{"formula": "amorphous In-Ga-Zn-O (In:Ga:Zn = 1:4:1)", "case": "O atom (bonded to 3 Ga; 2.83 Å from the defect) at an O vacancy holding two H (charge +2; as one H on metal and a hydroxyl; the missing O was bonded to 1 In, 1 Ga and 1 Zn; nearest metals Ga at 2.0 Å, In at 2.2 Å, Zn at 2.2 Å, Ga at 3.2 Å and Ga at 3.8 Å)", "xc": "LAK on r2SCAN geometries", "remark": "such values missed their lab check; a learned potential made the glass", "¹⁷O QCC (C_Q) [MHz]": 5.11}
{"formula": "amorphous Ga-Zn mixed oxide with a molar Ga-to-Zn ratio of 2:1", "case": "O atom (bonded to 3 Ga; 3.74 Å from the defect) at interstitial H (charge +1; as a hydroxyl; nearest metals Ga at 2.3 Å, Ga at 2.4 Å, Ga at 2.6 Å, Zn at 2.6 Å and Zn at 3.0 Å)", "xc": "DFT-r2SCAN", "remark": "such values missed their lab check; a learned potential made the glass", "¹⁷O QCC (C_Q) [MHz]": 6.02, "ηQ": 0.13}
{"formula": "amorphous In-Ga-Zn oxide (In:Ga:Zn = 1:3:6)", "case": "O atom (bonded to 1 Ga and 2 Zn; to 1 Ga and 3 Zn without the defect; 1.68 Å from the defect) at interstitial H (charge +1; as a hydroxyl; nearest metals Zn at 2.5 Å, Ga at 2.7 Å, In at 2.8 Å, Zn at 3.0 Å and Zn at 3.1 Å)", "xc": "HSE06 on r2SCAN geometries", "remark": "such values missed their lab check; a learned potential made the glass", "¹⁷O QCC (C_Q) [MHz]": -2.96}
{"formula": "amorphous In-Ga-Zn-O (In:Ga:Zn = 1:3:2)", "case": "O atom (bonded to 2 Ga and 1 Zn; 3.09 Å from the defect) at an O vacancy with one H 3.9 Å away (charge -1; as H on metal; the missing O was bonded to 1 Ga and 3 Zn; the metals nearest to the vacant site are Ga at 1.6 Å, Zn at 1.6 Å, Ga at 2.0 Å, Ga at 3.2 Å and Ga at 3.3 Å)", "xc": "HSE06 on r2SCAN geometries", "remark": "such values missed their lab check; a learned potential made the glass; it may ionize in a larger cell; metals trap two of the electrons, and in HSE06 such forms are almost never as stable as charge +1", "¹⁷O QCC (C_Q) [MHz]": 4.21}
{"formula": "amorphous In-Zn mixed oxide with a molar In-to-Zn ratio of 2:1", "case": "O atom (bonded to 3 In and 1 Zn at 1.96 to 2.37 Å), quenched, defect-free, sample ID 6", "xc": "DFT-r2SCAN", "remark": "such values missed their lab check; a learned potential made the glass", "¹⁷O QCC (C_Q) [MHz]": 4.03, "ηQ": 0.21}
{"formula": "amorphous Ga-Zn mixed oxide with a molar Ga-to-Zn ratio of 1:2", "case": "O atom (bonded to 1 Ga and 2 Zn at 1.81 to 1.93 Å), quenched, defect-free, sample ID 5", "xc": "HSE06 on r2SCAN geometries", "remark": "such values missed their lab check; a learned potential made the glass", "¹⁷O QCC (C_Q) [MHz]": 4.29}
{"formula": "amorphous In-Zn mixed oxide with a molar In-to-Zn ratio of 1:3", "case": "O atom (bonded to 2 In and 2 Zn; 3.14 Å from the defect) at an O vacancy holding one H (charge +1; as H on metal; the missing O was bonded to 3 In and 1 Zn; nearest metals In at 2.0 Å, In at 2.3 Å, Zn at 2.6 Å, In at 2.7 Å and In at 3.6 Å)", "xc": "DFT-r2SCAN", "remark": "such values missed their lab check; a learned potential made the glass", "¹⁷O QCC (C_Q) [MHz]": 2.74, "ηQ": 0.35}
{"formula": "amorphous Ga-Zn mixed oxide with a molar Ga-to-Zn ratio of 1:1", "case": "O atom (bonded to 2 Ga and 1 Zn at 1.84 to 2.01 Å), quenched, defect-free, sample ID 6", "xc": "HSE06 on r2SCAN geometries", "remark": "such values missed their lab check; a learned potential made the glass", "¹⁷O QCC (C_Q) [MHz]": 5.88}